{"compound": "Hf2Se3", "space_group": "C2/c", "system": "(010) surface plane, film thickness 16.7 Å", "method": "GGA-PBEsol", "surface energy [J/m²]": 0.72}
{"compound": "Hf5C4N", "space_group": "Immm", "system": "(010) surface plane, film thickness 6.9 Å", "method": "r2SCAN+SOC", "remark": "doubtful: it includes the strain energy of another functional's geometry", "surface energy [J/m²]": 1.87}
{"compound": "CsNaTe", "space_group": "P4/nmm", "system": "(100) surface plane, film thickness 7.9 Å", "method": "PET-OMat-S (machine-learned potential)", "surface energy [J/m²]": 0.25}
{"compound": "MoCoGa", "space_group": "F-43m", "system": "(110) surface plane, film thickness 5.9 Å", "method": "WC", "remark": "doubtful: it includes the strain energy of another functional's geometry", "surface energy [J/m²]": 2.69}
{"compound": "Pt8PdAl2", "space_group": "C2/m", "system": "(001) surface plane, film thickness 5.9 Å", "method": "vdW-DF3-opt2", "remark": "doubtful: it includes the strain energy of another functional's geometry", "surface energy [J/m²]": 2.05}
{"compound": "CoPdGe2Si2", "space_group": "R3m", "system": "(11-20) surface plane, film thickness 5.9 Å", "method": "HSE", "remark": "doubtful: it includes the strain energy of another functional's geometry", "surface energy [J/m²]": 1.24}
{"compound": "Co2PdNi4", "space_group": "R-3m", "system": "(11-20) surface plane, film thickness 5.0 Å", "method": "r2SCAN+rVV10", "remark": "doubtful: it includes the strain energy of another functional's geometry", "surface energy [J/m²]": 2.48}
{"compound": "LaRu2GeN", "space_group": "Cmcm", "system": "(100) surface plane, film thickness 7.9 Å", "method": "HSEsol", "remark": "doubtful: it includes the strain energy of another functional's geometry", "surface energy [J/m²]": 1.94}
{"compound": "V4SiSb2", "space_group": "I4/mcm", "system": "(101) surface plane, film thickness 10.5 Å", "method": "r2SCAN+D3(BJ)", "remark": "doubtful: it includes the strain energy of another functional's geometry", "surface energy [J/m²]": 2.04}
{"compound": "SrGeSe3", "space_group": "C2/m", "system": "(001) surface plane, film thickness 14.1 Å", "method": "GGA-PBEsol", "surface energy [J/m²]": 0.20}
{"compound": "Co2Ag2Cu", "space_group": "C2/m", "system": "(001) surface, 5.5 Å film", "method": "r²SCAN", "surface energy [J/m²]": 1.36}
{"compound": "Sc5Ag4In", "space_group": "P4/mmm", "system": "(110) surface plane, film thickness 9.6 Å", "method": "r²SCAN", "surface energy [J/m²]": 1.22}